DFT results

ordered AlSe₀.₅S₀.₅, ultrathin sheet by MACE-MPA-0 (machine-learned potential) -> mean in-plane Young's modulus of the sheet 70.97 N/m
AuB₃O₆ [C2], with the lattice vectors of LaB₃O₆ by PBEsol -> density of states within about 0.2 eV of the Fermi level 0.419 states/eV per atom